DFT results

According to PBE0-D3(BJ)/SMD//B3LYP-D4, the aqueous cleavage of the Si-O bond of Si(OSiH3)(OH)2-OH (a cluster model of SiO2) by H3PO4 (3 further explicit waters, etchant at 1 mol/L, associative path) (remark: this method missed its lab check) has a Gibbs free energy of association of the separated reactants into the reactant complex at 25 °C of 9.9 kJ mol⁻¹, a Gibbs free energy difference ΔG at 25 °C of transition state 1 (Si-O formation accompanied by H transfer) with respect to the sum of the isolated reactants of 48.4 kJ mol⁻¹, a free energy of the adduct intermediate relative to the isolated reactants at 25 °C of 49.4 kJ mol⁻¹, a ΔG of TS2 vs. separated reactants (Si–O cleavage, 25 °C) of 54.0 kJ mol⁻¹ and a G_rel of the product complex (25 °C, reference: infinitely separated reactants) of 1.3 kJ mol⁻¹.
According to r2SCAN-D4/SMD//B3LYP-D4, the aqueous cleavage of the Ge-N bond of Ge(OH)3-NHGe(OH)3 (a cluster model of the oxidised surface of a nitride of Ge) by water (3 further explicit waters, in pure water, associative path) (remark: this method missed its lab check) has a Gibbs free energy of association of the separated reactants into the reactant complex at 25 °C of -1.2 kJ mol⁻¹, a Gibbs free energy change at 25 °C from the separated reactants to transition state 1 (Ge-O bond-forming step) of 44.8 kJ mol⁻¹, a Gibbs free energy at 25 °C of adduct intermediate Int1 referenced to the infinitely separated reactants of 29.5 kJ mol⁻¹, a free energy of the second transition state (2 hydrogen transfers) with respect to the isolated reactants at 25 °C of 27.8 kJ mol⁻¹, a second-intermediate free energy referenced to the free reactants (adduct, 25 °C) of -10.1 kJ mol⁻¹ and a free energy at 25 °C of the third activated complex (cleavage of the Ge-N bond) with the separated reactants taken as zero of 6.0 kJ mol⁻¹.
According to DLPNO-CCSD(T)/CBS//B3LYP-D4 plus ωB97M-V/SMD solvation, the aqueous oxidation of the Si-Si bond of SiHF2-SiH3 (a cluster model of silicon) by H2O2 (3 further explicit waters, etchant at 1 mol/L, multistep oxidation) (remark: this method missed its lab check) has a Gibbs free energy of association of the separated reactants into the reactant complex at 25 °C of 30.7 kJ mol⁻¹, a Gibbs free energy difference ΔG at 25 °C of transition state 1 (Si-O formation accompanied by H transfer) with respect to the sum of the isolated reactants of 45.3 kJ mol⁻¹, a free energy of the adduct intermediate relative to the isolated reactants at 25 °C of 42.5 kJ mol⁻¹, a Gibbs free energy change from the separate reactants to transition state 2 (Si–O bond formation, Si–Si and O–O bond rupture, H transfer) at 25 °C of 64.9 kJ mol⁻¹ and a G_rel of the product complex (25 °C, reference: infinitely separated reactants) of -514.3 kJ mol⁻¹.
According to r2SCAN-D4/SMD//B3LYP-D4, the reaction of SiH(SiH₃)₂-SiH₃ (a silicon cluster model) with H₃O⁺ in water that hydrolyzes the Si–Si bond (3 further explicit waters, etchant at 1 mol/L, direct path with no adduct) (remark: this method missed its lab check; probably too high, as the hydronium must stay beside the bond) has a Gibbs free energy of association of the separated reactants into the reactant complex at 25 °C of 33.7 kJ mol⁻¹, a ΔGTS vs. isolated reactants (Si–O formation + Si–Si scission + 2 H transfers, T = 25 °C) of 183.6 kJ mol⁻¹ and a G_rel of the product complex (25 °C, reference: infinitely separated reactants) of 2.1 kJ mol⁻¹.
According to DLPNO-CCSD(T)/CBS//B3LYP-D4 plus ωB97M-V/SMD solvation, the wet-etch step in which aqueous H₃O⁺ hydrolyzes the Si-C bond of a Si(OH)₂F-CH₂SiH₃ cluster representing SiC or SiCO (3 further explicit waters, etchant at 1 mol/L, direct path with no adduct) (remark: this method missed its lab check; probably too high, as the hydronium must stay beside the bond) has a Gibbs free energy of association of the separated reactants into the reactant complex at 25 °C of 34.9 kJ mol⁻¹, a free energy of TS1 (H transfer) relative to isolated reactants at 25 °C of 178.1 kJ mol⁻¹, a G(intermediate) − G(separated reactants) with the bond still intact at 25 °C of 166.4 kJ mol⁻¹ and a G_rel of the product complex (25 °C, reference: infinitely separated reactants) of -29.3 kJ mol⁻¹.
At the ωB97M-V/SMD//B3LYP-D4 level, the aqueous cleavage of the Si-C bond of Si(CH2SiH3)F2-CH2SiH3 (a cluster model of SiC or SiCO) by water (3 further explicit waters, in pure water, direct path with no adduct) (remark: this method missed its lab check) shows a Gibbs free energy of association of the separated reactants into the reactant complex at 25 °C of 25.1 kJ mol⁻¹, a Gibbs energy of the transition state relative to the separated reactants (Si-O forms, Si-C breaks and 4 H transfers, 25 °C) of 170.2 kJ/mol and a G_rel of the product complex (25 °C, reference: infinitely separated reactants) of -66.6 kJ mol⁻¹.
According to ωB97M-V/C-PCM//B3LYP-D4, the aqueous cleavage of the Ge-Ge bond of Ge(GeH3)F2-GeH3 (a cluster model of germanium) by OH⁻ (3 further explicit waters, etchant at 1 mol/L, associative path) (remark: this method missed its lab check) has a Gibbs free energy of association of the separated reactants into the reactant complex at 25 °C of 45.9 kJ mol⁻¹, a Gibbs free energy at 25 °C of adduct intermediate Int1 referenced to the infinitely separated reactants of -48.2 kJ mol⁻¹, a ΔG(separated reactants → Int2) at 25 °C, with the bond cleaved and a new substituent on the central atom of 29.2 kJ mol⁻¹, a Gibbs free energy of TS3 (H transfer) relative to the separated reactants at 25 °C of 49.1 kJ mol⁻¹ and a G_rel of the product complex (25 °C, reference: infinitely separated reactants) of -70.3 kJ mol⁻¹.
According to PBE0-D3(BJ)/SMD//B3LYP-D4, the aqueous cleavage of the Ge-H bond of Ge(GeH3)2F-H (a cluster model of germanium) by F⁻ (3 further explicit waters, etchant at 1 mol/L, associative path) (remark: this method missed its lab check) has a Gibbs free energy of association of the separated reactants into the reactant complex at 25 °C of 34.9 kJ mol⁻¹, a free energy of the adduct intermediate relative to the isolated reactants at 25 °C of 26.4 kJ mol⁻¹ and a Gibbs energy change from the separated reactants to transition state 2 (Ge–H bond scission accompanied by hydrogen transfer) at 25 °C of 150.8 kJ mol⁻¹.
At the ωB97M-V/C-PCM//B3LYP-D4 level, the aqueous cleavage of the Si-N bond of SiF2-NH in the ring SiF2NH(SiH2NH)2 (a cluster model of silicon nitride) by F⁻ (3 further explicit waters, etchant at 1 mol/L, associative path) (remark: this method missed its lab check) shows a Gibbs free energy of association of the separated reactants into the reactant complex at 25 °C of 32.2 kJ mol⁻¹, a Gibbs free energy difference ΔG at 25 °C of transition state 1 (Si-O formation accompanied by H transfer) with respect to the sum of the isolated reactants of 65.8 kJ mol⁻¹, a Gibbs free energy at 25 °C of adduct intermediate Int1 referenced to the infinitely separated reactants of 28.8 kJ mol⁻¹, a free energy of the second transition state (2 hydrogen transfers) with respect to the isolated reactants at 25 °C of 52.1 kJ mol⁻¹, a second-intermediate free energy referenced to the free reactants (adduct, 25 °C) of 10.0 kJ mol⁻¹ and a G_rel of the 3rd TS (Si-F bond-forming step, T = 25 °C, zero at separated reactants) of 49.4 kJ mol⁻¹.
According to LC-ωPBE-D3(BJ)/SMD//B3LYP-D4, the aqueous oxidation of the Si-H bond of SiH(SiH3)2-H (a cluster model of silicon) by H2O2 with NH3 (3 further explicit waters, etchant at 1 mol/L, its parts already together, multistep oxidation) (remark: this method missed its lab check) has a Gibbs free energy of association of the separated reactants into the reactant complex at 25 °C of 25.1 kJ mol⁻¹, a Gibbs free energy change at 25 °C from the separated reactants to transition state 1 (Si-O bond-forming step) of 63.2 kJ mol⁻¹, a free energy of the adduct intermediate relative to the isolated reactants at 25 °C of 61.6 kJ mol⁻¹, a G(TS2) − G(separated reactants) at 25 °C (TS2: H–O formation, Si–H and O–O cleavage) of 132.8 kJ mol⁻¹ and a G_rel of the product complex (25 °C, reference: infinitely separated reactants) of -381.6 kJ mol⁻¹.
According to LC-ωPBE-D3(BJ)/SMD//B3LYP-D4, the aqueous cleavage of the Ge-O bond of GeCl2(OH)-OGeH3 (a cluster model of GeO2) by OH⁻ (3 further explicit waters, etchant at 1 mol/L, associative path) (remark: this method missed its lab check) has a Gibbs free energy of association of the separated reactants into the reactant complex at 25 °C of -16.5 kJ mol⁻¹, a relative Gibbs free energy of TS1 (Ge-O bond forming and 2 H transfers, 25 °C, separated reactants set to zero) of 22.8 kJ mol⁻¹, a Gibbs free energy at 25 °C of adduct intermediate Int1 referenced to the infinitely separated reactants of -53.1 kJ mol⁻¹, a ΔG_TS2 relative to the free reactants (Ge-O bond forming, T = 25 °C) of -14.7 kJ mol⁻¹, a second-intermediate free energy referenced to the free reactants (adduct, 25 °C) of -20.5 kJ mol⁻¹ and a ΔG‡ of TS3 (step with 3 H transfers) with respect to the separated reactants at 25 °C of 5.5 kJ mol⁻¹.
According to DLPNO-CCSD(T)/CBS//B3LYP-D4 plus ωB97M-V/SMD solvation, Si-Cl cleavage by HF₂⁻(aq) in SiCl(OH)₂-Cl (3 further explicit waters, etchant at 1 mol/L, associative path) (remark: this method missed its lab check) has a Gibbs free energy of association of the separated reactants into the reactant complex at 25 °C of 3.4 kJ mol⁻¹, a Gibbs free energy change at 25 °C from the separated reactants to transition state 1 (Si-F bond-forming step) of 37.5 kJ mol⁻¹, a free energy of the adduct intermediate relative to the isolated reactants at 25 °C of -18.7 kJ mol⁻¹, a ΔG of TS2 vs. separated reactants (Si–Cl cleavage, 25 °C) of -12.2 kJ mol⁻¹ and a G_rel of the product complex (25 °C, reference: infinitely separated reactants) of -71.6 kJ mol⁻¹.
At the LC-ωPBE-D3(BJ)/SMD//B3LYP-D4 level, the aqueous cleavage of the Si-N bond of Si(CH3)2(NH2)-NHSiH3 (a cluster model of SiCN) by HF2⁻ (3 further explicit waters, etchant at 1 mol/L, associative path) (remark: this method missed its lab check) shows a Gibbs free energy of association of the separated reactants into the reactant complex at 25 °C of 10.9 kJ mol⁻¹, a Gibbs free energy change at 25 °C from the separated reactants to transition state 1 (Si-F bond-forming step) of 58.0 kJ mol⁻¹, a Gibbs free energy at 25 °C of adduct intermediate Int1 referenced to the infinitely separated reactants of -7.1 kJ mol⁻¹, a second-intermediate free energy referenced to the free reactants (adduct, 25 °C) of 67.1 kJ mol⁻¹ and a G_rel of the product complex (25 °C, reference: infinitely separated reactants) of -12.8 kJ mol⁻¹.
At the PBE0-D3(BJ)/SMD//B3LYP-D4 level, the aqueous cleavage of the Si-N bond of Si(SiH3)(NH2)2-NHSiH3 (a cluster model of silicon-rich nitride) by F⁻ (3 further explicit waters, etchant at 1 mol/L, associative path) (remark: this method missed its lab check) shows a Gibbs free energy of association of the separated reactants into the reactant complex at 25 °C of 20.0 kJ mol⁻¹, a Gibbs free energy change at 25 °C from the separated reactants to transition state 1 (Si-F bond-forming step) of 59.5 kJ mol⁻¹, a Gibbs free energy at 25 °C of adduct intermediate Int1 referenced to the infinitely separated reactants of 36.6 kJ mol⁻¹, a second-intermediate free energy referenced to the free reactants (adduct, 25 °C) of 65.3 kJ mol⁻¹ and a G_rel of the product complex (25 °C, reference: infinitely separated reactants) of 16.1 kJ mol⁻¹.
At the DLPNO-CCSD(T)/CBS//B3LYP-D4 plus ωB97M-V/SMD solvation level, HF₂⁻ attack on cluster-modeled low-k organosilicate (Si(OSiH₃)₂(CH₃)-OSiH₃) in water with Si-O bond rupture (3 further explicit waters, etchant at 1 mol/L, associative path) (remark: this method missed its lab check) shows a Gibbs free energy of association of the separated reactants into the reactant complex at 25 °C of 35.6 kJ mol⁻¹, a Gibbs free energy change at 25 °C from the separated reactants to transition state 1 (Si-F bond-forming step) of 70.8 kJ mol⁻¹, a free energy of the adduct intermediate relative to the isolated reactants at 25 °C of 56.5 kJ mol⁻¹, a relative Gibbs energy of TS2 (Si-O cleavage and H transfer, 25 °C, separated reactants = 0) of 70.3 kJ mol⁻¹ and a G_rel of the product complex (25 °C, reference: infinitely separated reactants) of 36.8 kJ mol⁻¹.
According to DLPNO-CCSD(T)/CBS//B3LYP-D4 plus ωB97M-V/SMD solvation, the aqueous reaction of water with the SiO₂ model cluster Si(OSiH₃)₂F-OSiH₃ that breaks the Si–O bond (3 further explicit waters, in pure water, associative path) (remark: this method missed its lab check) has a Gibbs free energy of association of the separated reactants into the reactant complex at 25 °C of 27.1 kJ mol⁻¹, a Gibbs free energy change at 25 °C from the separated reactants to transition state 1 (Si-O bond-forming step) of 55.4 kJ mol⁻¹, a Gibbs free energy at 25 °C of adduct intermediate Int1 referenced to the infinitely separated reactants of 47.0 kJ mol⁻¹, a free energy of the second transition state (2 hydrogen transfers) with respect to the isolated reactants at 25 °C of 82.6 kJ mol⁻¹, a second-intermediate free energy referenced to the free reactants (adduct, 25 °C) of 74.4 kJ mol⁻¹ and a ΔG(INT3, adduct) vs. separated reactants at 25 °C of 63.5 kJ mol⁻¹.
At the ωB97M-V/C-PCM//B3LYP-D4 level, OH⁻ attack on a Si(OH)₂F-OSi(OH)₃ cluster representing SiO₂ with Si–O bond rupture in aqueous medium (1 further explicit water, etchant at 1 mol/L, associative path) (remark: this method missed its lab check; with so few waters the separated reactants lie too high, so the etchant seems too reactive) shows a Gibbs free energy of association of the separated reactants into the reactant complex at 25 °C of -80.8 kJ mol⁻¹, a Gibbs free energy difference ΔG at 25 °C of transition state 1 (Si-O formation accompanied by H transfer) with respect to the sum of the isolated reactants of -37.8 kJ mol⁻¹, a free energy of the adduct intermediate relative to the isolated reactants at 25 °C of -81.9 kJ mol⁻¹, a ΔG of TS2 vs. separated reactants (Si–O cleavage, 25 °C) of -42.6 kJ mol⁻¹ and a G_rel of the product complex (25 °C, reference: infinitely separated reactants) of -64.7 kJ mol⁻¹.
According to r2SCAN-D4/SMD//B3LYP-D4, the aqueous cleavage of the Ti-N bond of Ti(NH2)3-NHTi(NH2)3 (a cluster model of a nitrogen-rich nitride of Ti) by acid hydrolysis with H3O⁺ (3 further explicit waters, etchant at 1 mol/L, hydrolysis) (remark: this method missed its lab check; includes the metal's uptake of water; the metal may hold too few waters; forms with a further bridge, which can be much lower, were left out) has a Gibbs free energy of association of the separated reactants into the reactant complex at 25 °C of -434.1 kJ mol⁻¹, a relative Gibbs free energy of the Ti–N cleavage TS at 25 °C (separated reactants = 0) of -387.1 kJ mol⁻¹ and a G_rel of the product complex (25 °C, reference: infinitely separated reactants) of -434.6 kJ mol⁻¹.
At the r2SCAN-D4/SMD//B3LYP-D4 level, the aqueous cleavage of the In-O bond of In(OH)2(H2O)-OZn(OH)(H2O)2 (a cluster model of an oxide of In, Ga, Zn or Sn, such as IGZO or ITO) by HCl (3 further explicit waters, etchant at 1 mol/L, its parts already together, a path on which the metal first binds the new group) (remark: this method missed its lab check; includes the metal's uptake of water; the metal may hold too few waters; forms with a further bridge, which can be much lower, were left out) shows a Gibbs free energy of association of the separated reactants into the reactant complex at 25 °C of -62.9 kJ mol⁻¹, a Gibbs free energy change at 25 °C from the separated reactants to transition state 1 (In-Cl bond-forming step) of -47.6 kJ mol⁻¹, a Gibbs free energy at 25 °C of intermediate Int1 (after the metal binds a new ligand other than water, before bond cleavage) referenced to the infinitely separated reactants of -80.6 kJ mol⁻¹, a relative Gibbs energy of TS2 (hydrogen transfer, 25 °C, separated reactants as zero) of -63.5 kJ mol⁻¹, a ΔG(IM2) relative to isolated reactants (bond unbroken, new metal-bound group other than H₂O, T = 25 °C) of -58.0 kJ mol⁻¹ and a free energy at 25 °C of the third activated complex (cleavage of the In-O bond) with the separated reactants taken as zero of -47.1 kJ mol⁻¹.
According to r2SCAN-D4/SMD//B3LYP-D4, the aqueous cleavage of the Si-O bond of Si(OH)3-OSi(OH)3 (a cluster model of SiO2) by water (helped by NH4⁺) (3 further explicit waters, etchant at 1 mol/L, associative path) (remark: this method missed its lab check) has a Gibbs free energy of association of the separated reactants into the reactant complex at 25 °C of -1.4 kJ mol⁻¹, a Gibbs free energy at 25 °C of adduct intermediate Int1 referenced to the infinitely separated reactants of 52.8 kJ mol⁻¹, a second-intermediate free energy referenced to the free reactants (adduct, 25 °C) of 66.6 kJ mol⁻¹, a Gibbs free energy of TS3 (H transfer) relative to the separated reactants at 25 °C of 68.8 kJ mol⁻¹, a ΔG(INT3, adduct) vs. separated reactants at 25 °C of 69.6 kJ mol⁻¹ and a relative Gibbs energy of TS4 (Si-O bond breaking, 25 °C, separated reactants set to zero) of 70.7 kJ mol⁻¹.
According to ωB97M-V/SMD//B3LYP-D4, the aqueous cleavage of the Si-O bond of Si(OSiH3)F2-OSiH3 (a cluster model of SiO2) by HF with HCl (3 further explicit waters, etchant at 1 mol/L, its parts already together, associative path) (remark: this method missed its lab check) has a Gibbs free energy of association of the separated reactants into the reactant complex at 25 °C of 22.5 kJ mol⁻¹, a Gibbs free energy difference ΔG at 25 °C of transition state 1 (Si-F formation accompanied by H transfer) with respect to the sum of the isolated reactants of 47.4 kJ mol⁻¹, a Gibbs free energy at 25 °C of adduct intermediate Int1 referenced to the infinitely separated reactants of 35.9 kJ mol⁻¹, a relative Gibbs energy of TS2 (hydrogen transfer, 25 °C, separated reactants as zero) of 43.0 kJ mol⁻¹, a second-intermediate free energy referenced to the free reactants (adduct, 25 °C) of 36.6 kJ mol⁻¹ and a free energy at 25 °C of the third activated complex (cleavage of the Si-O bond) with the separated reactants taken as zero of 44.3 kJ mol⁻¹.
According to PBE0-D3(BJ)/SMD//B3LYP-D4, Si-Si bond cleavage in Si(OH)₃-SiH₃ (a cluster model of silicon) by NH₂O⁻ in aqueous solution (3 further explicit waters, etchant at 1 mol/L, associative path) (remark: this method missed its lab check) has a Gibbs free energy of association of the separated reactants into the reactant complex at 25 °C of -34.3 kJ mol⁻¹, a Gibbs free energy change at 25 °C from the separated reactants to transition state 1 (Si-O bond-forming step) of 10.8 kJ mol⁻¹, a Gibbs free energy at 25 °C of adduct intermediate Int1 referenced to the infinitely separated reactants of 2.2 kJ mol⁻¹, a Gibbs free energy ΔG at 25 °C of the second transition state, in which the Si–Si bond breaks, referenced to infinitely separated reactants of 19.9 kJ mol⁻¹, a ΔG(separated reactants → Int2) at 25 °C, with the bond cleaved and a new substituent on the central atom of -12.6 kJ mol⁻¹ and a Gibbs free energy of TS3 (H transfer) relative to the separated reactants at 25 °C of -15.7 kJ mol⁻¹.
At the DLPNO-CCSD(T)/CBS//B3LYP-D4 plus ωB97M-V/SMD solvation level, the aqueous cleavage of the Si-Ge bond of SiH2(GeH3)-GeH3 (a cluster model of SiGe) by HF2⁻ (3 further explicit waters, etchant at 1 mol/L, associative path) (remark: this method missed its lab check) shows a Gibbs free energy of association of the separated reactants into the reactant complex at 25 °C of 32.9 kJ mol⁻¹, a Gibbs free energy change at 25 °C from the separated reactants to transition state 1 (Si-F bond-forming step) of 63.6 kJ mol⁻¹, a Gibbs free energy at 25 °C of adduct intermediate Int1 referenced to the infinitely separated reactants of 60.4 kJ mol⁻¹, a ΔG(separated reactants → Int2) at 25 °C, with the bond cleaved and a new substituent on the central atom of 80.7 kJ mol⁻¹, a free energy of the third transition state (Si–F bond forming, hydrogen transfer) with respect to the isolated reactants at 25 °C of 88.2 kJ mol⁻¹ and a ΔG(isolated reactants → IM3) at 25 °C (bond broken and new group on the center in IM3) of 88.0 kJ mol⁻¹.
At the PBE0-D3(BJ)/SMD//B3LYP-D4 level, cleavage of the Ti–O bond of Ti(OH)₃–OSi(OH)₃, a molecular model of titanium silicate, by HF together with H₃O⁺ in water (3 further explicit waters, etchant at 1 mol/L, its parts already together, a path on which the metal first binds the new group) (remark: this method missed its lab check; includes the metal's uptake of water; the metal may hold too few waters; forms with a further bridge, which can be much lower, were left out) shows a Gibbs free energy of association of the separated reactants into the reactant complex at 25 °C of -11.8 kJ mol⁻¹, a Gibbs free energy at 25 °C of intermediate Int1 (after the metal binds a new ligand other than water, before bond cleavage) referenced to the infinitely separated reactants of -43.7 kJ mol⁻¹, a relative Gibbs energy of TS2 (hydrogen transfer, 25 °C, separated reactants as zero) of -22.9 kJ mol⁻¹, a ΔG(IM2) relative to isolated reactants (bond unbroken, new metal-bound group other than H₂O, T = 25 °C) of -21.2 kJ mol⁻¹, a free energy at 25 °C of the third activated complex (cleavage of the Ti-O bond) with the separated reactants taken as zero of -6.1 kJ mol⁻¹ and a G_rel of the product complex (25 °C, reference: infinitely separated reactants) of -23.7 kJ mol⁻¹.
According to ωB97M-V/SMD//B3LYP-D4, the aqueous cleavage of the Ti-N bond of Ti(OH)3-NHTi(OH)3 (a cluster model of the oxidised surface of a nitride of Ti) by HO2⁻ (keeping its O-O bond) (3 further explicit waters, etchant at 1 mol/L, a path on which the metal first binds the new group) (remark: this method missed its lab check; includes the metal's uptake of water; the metal may hold too few waters; forms with a further bridge, which can be much lower, were left out) has a Gibbs free energy of association of the separated reactants into the reactant complex at 25 °C of -57.4 kJ mol⁻¹, a Gibbs free energy change at 25 °C from the separated reactants to transition state 1 (Ti-O bond-forming step) of -34.8 kJ mol⁻¹, a Gibbs free energy at 25 °C of intermediate Int1 (after the metal binds a new ligand other than water, before bond cleavage) referenced to the infinitely separated reactants of -51.5 kJ mol⁻¹, a free energy of the second transition state (2 hydrogen transfers) with respect to the isolated reactants at 25 °C of -30.3 kJ mol⁻¹, a ΔG(IM2) relative to isolated reactants (bond unbroken, new metal-bound group other than H₂O, T = 25 °C) of -57.9 kJ mol⁻¹ and a free energy at 25 °C of the third activated complex (cleavage of the Ti-N bond) with the separated reactants taken as zero of -57.7 kJ mol⁻¹.
At the LC-ωPBE-D3(BJ)/SMD//B3LYP-D4 level, the aqueous cleavage of the Al-N bond of [Al(OH)3-NH2]⁻ (a cluster model of AlN in an alkali) by F⁻ (3 further explicit waters, etchant at 1 mol/L, a path on which the metal first binds the new group) (remark: this method missed its lab check; continuum solvation is poor at so high a charge; includes the metal's uptake of water; the metal may hold too few waters) shows a Gibbs free energy of association of the separated reactants into the reactant complex at 25 °C of -6.6 kJ mol⁻¹, a Gibbs free energy change at 25 °C from the separated reactants to transition state 1 (Al-F bond-forming step) of 36.3 kJ mol⁻¹, a G(intermediate) − G(separated reactants) at 25 °C (bond intact, new non-aqua ligand on the metal) of -0.3 kJ mol⁻¹, a ΔG of TS2 vs. separated reactants (Al–N cleavage, 25 °C) of 12.7 kJ mol⁻¹ and a G_rel of the product complex (25 °C, reference: infinitely separated reactants) of -6.5 kJ mol⁻¹.
According to r2SCAN-D4/SMD//B3LYP-D4, the cleavage of the Si–O bond of Si(OH)₃-OH by H₃PO₄ in the presence of H₃O⁺ in water (3 further explicit waters, etchant at 1 mol/L, its parts already together, associative path) (remark: this method missed its lab check) has a Gibbs free energy of association of the separated reactants into the reactant complex at 25 °C of 7.7 kJ mol⁻¹, a free energy of the adduct intermediate relative to the isolated reactants at 25 °C of 37.8 kJ mol⁻¹, a ΔG of TS2 vs. separated reactants (Si–O cleavage, 25 °C) of 44.2 kJ mol⁻¹ and a G_rel of the product complex (25 °C, reference: infinitely separated reactants) of 7.7 kJ mol⁻¹.
According to ωB97M-V/C-PCM//B3LYP-D4, the reaction of the F⁻ anion with SiF₃–OSiH₃ (model compound for SiO₂) that cleaves the Si–O linkage in water (3 further explicit waters, etchant at 1 mol/L, associative path) (remark: this method missed its lab check) has a Gibbs free energy of association of the separated reactants into the reactant complex at 25 °C of 43.2 kJ mol⁻¹, a Gibbs free energy at 25 °C of adduct intermediate Int1 referenced to the infinitely separated reactants of -33.5 kJ mol⁻¹, a ΔG_TS2 relative to the free reactants (Si-O bond forming, T = 25 °C) of -19.0 kJ mol⁻¹, a second-intermediate free energy referenced to the free reactants (adduct, 25 °C) of -34.3 kJ mol⁻¹, a ΔG‡ of TS3 (step with 3 H transfers) with respect to the separated reactants at 25 °C of 8.4 kJ mol⁻¹ and a ΔG(INT3, adduct) vs. separated reactants at 25 °C of -13.2 kJ mol⁻¹.
According to r2SCAN-D4/SMD//B3LYP-D4, the aqueous cleavage of the B-N bond of B(OH)2-NHB(NH2)2 (a cluster model of boron nitride) by HF (3 further explicit waters, etchant at 1 mol/L, associative path) (remark: this method missed its lab check) has a Gibbs free energy of association of the separated reactants into the reactant complex at 25 °C of 2.0 kJ mol⁻¹, a Gibbs free energy change at 25 °C from the separated reactants to transition state 1 (B-F bond-forming step) of 54.6 kJ mol⁻¹, a free energy of the adduct intermediate relative to the isolated reactants at 25 °C of -12.4 kJ mol⁻¹, a ΔG of TS2 vs. separated reactants (B–N cleavage, 25 °C) of 6.3 kJ mol⁻¹ and a G_rel of the product complex (25 °C, reference: infinitely separated reactants) of -18.4 kJ mol⁻¹.
According to ωB97M-V/SMD//B3LYP-D4, the aqueous cleavage of the Sn-O bond of Sn(OH)3-OSn(OH)3 (a cluster model of SnO2) by oxalic acid (3 further explicit waters, etchant at 1 mol/L, a path on which the metal first binds the new group) (remark: this method missed its lab check; includes the metal's uptake of water; the metal may hold too few waters; forms with a further bridge, which can be much lower, were left out) has a Gibbs free energy of association of the separated reactants into the reactant complex at 25 °C of -39.6 kJ mol⁻¹, a Gibbs free energy difference ΔG at 25 °C of transition state 1 (Sn-O formation accompanied by H transfer) with respect to the sum of the isolated reactants of -27.5 kJ mol⁻¹, a Gibbs free energy at 25 °C of intermediate Int1 (after the metal binds a new ligand other than water, before bond cleavage) referenced to the infinitely separated reactants of -75.4 kJ mol⁻¹, a relative Gibbs energy of TS2 (hydrogen transfer, 25 °C, separated reactants as zero) of -66.4 kJ mol⁻¹, a ΔG(IM2) relative to isolated reactants (bond unbroken, new metal-bound group other than H₂O, T = 25 °C) of -66.6 kJ mol⁻¹ and a G_rel of the 3rd TS (Sn-O bond-forming step, T = 25 °C, zero at separated reactants) of -64.1 kJ mol⁻¹.
According to ωB97M-V/C-PCM//B3LYP-D4, the aqueous cleavage of the Si-N bond of Si(OPO(OH)2)(OH)2-NHSiH3 (a cluster model of nitride in phosphoric acid) by water (helped by H3PO4) (3 further explicit waters, etchant at 1 mol/L, associative path) (remark: this method missed its lab check) has a Gibbs free energy of association of the separated reactants into the reactant complex at 25 °C of 1.5 kJ mol⁻¹, a Gibbs free energy change at 25 °C from the separated reactants to transition state 1 (Si-O bond-forming step) of 23.6 kJ mol⁻¹, a Gibbs free energy at 25 °C of adduct intermediate Int1 referenced to the infinitely separated reactants of 1.1 kJ mol⁻¹, a second-intermediate free energy referenced to the free reactants (adduct, 25 °C) of 3.6 kJ mol⁻¹, a free energy at 25 °C of the third activated complex (cleavage of the Si-N bond) with the separated reactants taken as zero of 10.7 kJ mol⁻¹ and a G_rel of the product complex (25 °C, reference: infinitely separated reactants) of -65.2 kJ mol⁻¹.
At the PBE0-D3(BJ)/SMD//B3LYP-D4 level, Si-H cleavage by HF₂⁻(aq) in Si(OH)₂F-H (3 further explicit waters, etchant at 1 mol/L, associative path) (remark: this method missed its lab check) shows a Gibbs free energy of association of the separated reactants into the reactant complex at 25 °C of 1.9 kJ mol⁻¹, a Gibbs free energy change at 25 °C from the separated reactants to transition state 1 (Si-F bond-forming step) of 24.6 kJ mol⁻¹, a free energy of the adduct intermediate relative to the isolated reactants at 25 °C of 6.1 kJ mol⁻¹, a Gibbs energy change from the separated reactants to transition state 2 (Si–H bond scission accompanied by hydrogen transfer) at 25 °C of 51.9 kJ mol⁻¹ and a G_rel of the product complex (25 °C, reference: infinitely separated reactants) of -84.1 kJ mol⁻¹.